First-principles data

Hf₃Zr₃CN₅ (Pmm2), arsenic dopant on a nitrogen site (As_N) (site 3 of 5), 1 of 10 replaced by HISS => density of states within about 0.4 eV of the Fermi energy 0.223 states/eV per atom